Compound & Space group & Method & Direction-averaged hole mass mh (harmonic mean) [m0] \\
\hline
Hg2Cd3S3Se2 & Imm2 & r2SCAN & 0.190 \\